First-principles data

crystal; system; theory; remark; binding energy E_b of the carbon 1s level with respect to the vacuum level of the surface without adsorbates (calibrated to one measured line) [eV]
hydroxylated α-cristobalite SiO₂(101) (single silanols, 4.9 OH/nm²); "C atom (in C4H10InO3; bonded to 2 H, C and In) of the adsorbed product of the step O-InEt2* + O3 → O-InEt(OOOEt)* (earlier: InEt3 binds at O-H and loses Et as C2H6), adsorbed at a surface density of 0.61 × 10¹⁴ per cm²"; HSE06 ΔSCF on r²SCAN+rVV10 geometries; "its lab check passed, but had no case like this; the product may have lower forms"; 290.03